Calculated properties

According to r²SCAN+rVV10, the reaction SiH3CH3(g) + H* → SiH2CH3* + H2(g) (exchange with a surface group; the two bonds swap partners) at a surface Ge atom next to Si on H-saturated Si(001)-(2×1) surface (2.36 nm² cell) has a length of the new Si-Ge bond in the product of 2.38 Å.